{"formula": "Ba2Sr3Pd", "sg": "Immm", "case": "(010) surface, 11.9 Å film", "xc": "rev-vdW-DF2", "density of states N(E) averaged over approximately EF ± 0.2 eV [states/eV per atom]": 0.922}
{"formula": "TiMo2Si2C5", "sg": "R3m", "xc": "r2SCAN meta-GGA", "density of states N(E) averaged over approximately EF ± 0.4 eV [states/eV per atom]": 0.367}
{"formula": "RuCu2O5", "sg": "C2/m", "case": "neutral O vacancy (4-fold site), 32-atom cell, from the pure elements", "xc": "r2SCAN meta-GGA", "formation energy E_f [eV]": 1.84}
{"formula": "HfPd14Ag", "sg": "P4/mmm", "case": "neutral Pd vacancy (site 3 of 5), 32-atom cell, from the pure elements", "xc": "mBEEF", "remark": "doubtful: it includes the strain energy of another functional's geometry", "formation energy E_f [eV]": 1.37}
{"formula": "AgSbSe", "sg": "Pnma", "xc": "HSE06 hybrid DFT", "median of the energy distribution of optical transitions [eV]": 3.469}
{"formula": "Ca5Cu2In", "sg": "Fmmm", "case": "neutral In-on-Ca antisite (14-fold site), 32-atom cell", "xc": "DFT-LDA", "density of states N(E) averaged over approximately EF ± 0.4 eV [states/eV per atom]": 0.709}
{"formula": "Cd7S6Se", "sg": "R3m", "case": "neutral H interstitial, 42-atom cell", "xc": "HSE06 hybrid DFT", "computed HOMO-LUMO energy gap ΔEHL [eV]": 0.000}
{"formula": "lithium aluminum selenide (LiAlSe2)", "sg": "I-42d", "case": "(110)-oriented surface, 6.2 Å film", "xc": "HSEsol", "remark": "doubtful: it includes the strain energy of another functional's geometry", "surface energy [J m⁻²]": 0.57}
{"formula": "MgNb2Rh3", "sg": "P4/mmm", "xc": "r2SCAN meta-GGA", "density of states N(E) averaged over approximately EF ± 0.2 eV [states/eV per atom]": 0.839}
{"formula": "titanium bismuth nitride (Ti6Bi2N)", "case": "(0001)-cut slab, about 14 Å thick (on the ordered crystal's own axes), with As for the outermost Bi", "xc": "DFT (PBEsol)", "net magnetic moment μ [μ_B/atom]": 0.18}
{"formula": "La-Ni-Ag compound La2Ni2Ag", "sg": "P4/mbm", "xc": "SevenNet-0 (machine-learned potential)", "cell volume per atom [Å3/atom]": 21.6}
{"formula": "zirconium cobalt silicide (Zr2CoSi)", "sg": "Pmc21", "xc": "r2SCAN meta-GGA", "a-axis length [angstrom]": 3.781, "b [angstrom]": 5.331, "unit cell dimension c [angstrom]": 6.842}
{"formula": "WReS2Te2", "sg": "Cm", "xc": "rVV10", "cell volume per atom [Å3/atom]": 22.5}
{"formula": "Zn2SiF8", "sg": "C2/m", "xc": "r2SCAN meta-GGA", "average electron effective mass [m₀]": 0.52}
{"formula": "Pd2Au4In3", "sg": "C2/c", "xc": "DFT (PBEsol)", "remark": "without LO-TO splitting", "highest Γ-point phonon frequency [cm^-1]": 173}
{"formula": "Mg-Y-Sc-Al compound MgYScAl", "sg": "F-43m", "case": "(110)-oriented surface, 10.0 Å film", "xc": "r2SCAN meta-GGA", "surface energy [J m⁻²]": 1.24}
{"formula": "Y5Sc4Rh4", "sg": "I4/m", "case": "(101) surface, 11.8 Å film", "xc": "r2SCAN meta-GGA", "density of states N(E) averaged over approximately EF ± 0.2 eV [states/eV per atom]": 0.816}
{"formula": "HfTi3Ge2Si6", "sg": "C2", "xc": "r2SCAN meta-GGA", "a-axis length [angstrom]": 4.906, "b [angstrom]": 8.437, "unit cell dimension c [angstrom]": 8.674}
{"formula": "AuTlBr4", "sg": "C2/m", "case": "sheet, 3 layers", "xc": "rVV10", "computed band-gap energy [eV]": 0.67}
{"formula": "Si11C", "sg": "P3m1", "case": "B-on-C substitution (B_C), 1 in 4", "xc": "DFT-LDA", "remark": "doubtful: it includes the strain energy of another functional's geometry", "substitutional energy [eV]": -1.27}
{"formula": "palladium indium arsenide (Pd3In2As)", "sg": "Cmc21", "case": "(100)-oriented surface, 11.6 Å film", "xc": "DFT (PBEsol)", "remark": "doubtful: the cells may differ in a second way, such as a distortion that only some of them made, so their differences needn't come from the stated change", "distance between the top and bottom atomic planes of the slab [angstrom]": 10.04}
{"formula": "yttrium manganese germanide (YMnGe)", "case": "(001)-cut slab, about 14 Å thick (on the ordered crystal's own axes)", "xc": "HISS", "computed band-gap energy [eV]": 0.00}
{"formula": "lead manganese bromide (PbMnBr4)", "sg": "P2/m", "xc": "HISS", "largest on-site spin moment [μB]": 4.717}
{"formula": "Hf-Ru-Zn compound Hf4RuZn3", "sg": "P4/mmm", "case": "(110)-oriented surface, 4.6 Å film", "xc": "DFT (PBEsol)", "density of states N(E) averaged over approximately EF ± 0.2 eV [states/eV per atom]": 1.385}